triclinic ordered OsSb$_{0.5}$P$_{3.5}$ (space group P1) by r2SCAN+rVV10 → formation energy -0.1 eV/atom
BiSc2O3Cl3 (space group P31m) by r2SCAN+rVV10 → density 4.61 g/cm³, energy above competing phases 164 meV/atom, cohesive energy 5.17 eV/atom
Ta6Nb2PbSnB8 (space group Imm2) by DFT (r2SCAN) → mean surface energy of the equilibrium shape 0.76 J/m², share of the equilibrium shape on its main form of face 79 %, flatness of the equilibrium shape 7.09, elongation of the equilibrium shape 1.19, sphericity of the equilibrium shape 0.50, formation energy of a 5 nm particle -0.550 eV per atom
tetragonal Zn$_{4}$Pd$_{6}$Rh$_{4}$CsAs$_{4}$ (space group P4/mmm) by r2SCAN+rVV10 → shear modulus 48 GPa, Young's modulus 124 GPa
Y4Mg3Si2 (space group P2/m), (10-2) surface by DFT (r2SCAN) → surface energy 0.9 J/m2
ScMo3 (space group P4/nmm) by DFT (r2SCAN) → density 7.88 g/cm³, energy above competing phases 11 meV/atom, cohesive energy 5.22 eV/atom, states at Fermi level 0.38 per eV per atom
monoclinic MgSrB$_{2}$O$_{5}$ (space group P2$_{1}$/c) by r2SCAN+U, scaled to measurement → energy of Mn²⁺'s emission from r2SCAN+U 1.95 eV
Ga2S3 (space group Cmc21) by r2SCAN+rVV10 → electrons' least distance to the next band, among the states near their edge 0.33 eV, electron mass in the lightest direction 0.23 mₑ, electron mass in the heaviest direction 0.37 mₑ, distance from the electrons' edge to the other spin's 0.00 eV, electrons' distance to the next band at their edge 0.40 eV, holes' least distance to the next band, among the states near their edge 0.03 eV